Crystal & Case & Functional & Remark & Classical thermal barrier for electron capture from the 1D configuration-coordinate model, starting charge state +1 [eV] & Electron capture barrier from Marcus theory (initial charge state +1) [eV] & Marcus-theory energy barrier to hole capture, initial charge 0 [eV] \\
\hline
theta-Al2O3 & fluorine replacing oxygen, O site type: 3 × Al at mean 1.79 Å, spin polarization 0 μB at q = +1 and 1 μB at q = 0, metastable minimum used for q = +1 & r²SCAN & one charge is never the lowest (negative U); from an extrapolated curve; such barriers missed their lab check, and real ones can be far lower & 0.38 & 0.39 & 0.69 \\